Calculated properties

Q: What does r2SCAN give for Gd6MnBi2 (space group P-62m) (species: O2)?
A: The energy release (−ΔE) on reactive uptake of O2 is 12.04 eV per molecule and the first-step gravimetric O2 capacity is 5.9 %.

Q: What does r2SCAN give for cubic Bi1 Cs1 O6 Ra1 Th1 (space group #216)?
A: The formation energy from the elements is -2.46 eV per atom.

Q: What does an optimally tuned hybrid (PBE-based, with a spin-orbit correction) give for orthorhombic Hf2 O6 Sn1 (space group #65)?
A: The computed direct–fundamental bandgap difference (optimally tuned hybrid functional) is 0.00 eV.

Q: What does HSE06 give for ellisite (Tl3AsS3) (space group R3m)?
A: The computed band gap is 1.72 eV.

Q: What does PBE give for trigonal B10 Ti5 Zn4 (space group #156)?
A: The mass density is 5.18 g/cm^3, the E_coh is 5.64 eV per atom and the Fermi-level density of states is 0.20 per eV per atom.

Task: estimate the PBE result for orthorhombic Gd2 Na1 O4 Rb1 (space group #63).
Answer: formation energy from the elements -2.54 eV per atom

Task: estimate the r²SCAN+rVV10, under hydrostatic pressure result for monoclinic C2 Ca1 Li1 N1 (space group #8).
Answer: bulk modulus under hydrostatic pressure 76 GPa

Task: estimate the PBE result for orthorhombic Be1 Ni1 Si1 Tm1 (space group #36).
Answer: atomic volume 14.9 Å³ per atom

Q: What does r2SCAN give for orthorhombic Au1 Cs1 Mg1 Te2 (space group #67)?
A: The formation energy from the elements is -0.93 eV per atom.

Task: estimate the r2SCAN result for tetragonal K2 Mn2 Mo1 N4 (space group #134).
Answer: formation energy from the elements -0.38 eV per atom

Task: estimate the r²SCAN+U result for Li2CoSiO4 (space group Pmn21).
Answer: current spin polarization along the optimal direction 0.0 %, max. AM spin splitting 0.00 eV, average AM spin splitting 0.000 eV and altermagnetic (AM) stabilisation energy ΔE = min(E_non-AM) − min(EAM) -5.1 meV per magnetic atom

Q: What does r2SCAN give for monoclinic salt of tartar (space group #15)?
A: The computed direct gap Eg^dir is 3.66 eV.

Task: estimate the r²SCAN+rVV10 result for half-Heusler LuPdBi.
Answer: atomic volume 23.7 Å³ per atom

Task: estimate the r2SCAN result for tetragonal As2 Ba1 Cu1 Mn1 (space group #119).
Answer: formation energy with respect to competing phases 4 meV/atom and Fermi-level density of states 0.25 per eV per atom

Task: estimate the r²SCAN+rVV10 result for trigonal Ge2 H4 Mg3 O9 (space group #157).
Answer: formation energy from the elements -2.06 eV per atom

Q: What does r²SCAN+rVV10 give for orthorhombic Mn1 Sc2 Se4 (space group #65)?
A: The atomic volume is 22.2 Å³ per atom.